r²SCAN+rVV10 run on CsScTiO4 (#11) finished: bulk modulus = 72 GPa
r²SCAN+rVV10 run on Sn2Mo3O8 (#8) finished: bulk modulus = 49 GPa
DFT-r2SCAN run on EuPtAl2 (#63) finished: bulk modulus = 69 GPa
DFT-r2SCAN run on Ti4SnC2S (#187) finished: bulk modulus = 160 GPa